* Ga4C in P-43m, pressure: 2 GPa: SCAN N(E) within ~0.2 eV of E_F 0.301 states/eV per atom
* MnNiP2 in P-3m1: SevenNet-l3i5 (machine-learned potential) elastic constant C44 99.24 GPa, Voigt-Reuss-Hill Poisson ratio ν_VRH 0.378, longitudinal wave velocity of the polycrystalline aggregate 6.122 km/s, S-wave velocity of the polycrystalline material 2.708 km/s, Debye temperature from elastic constants 391.7 K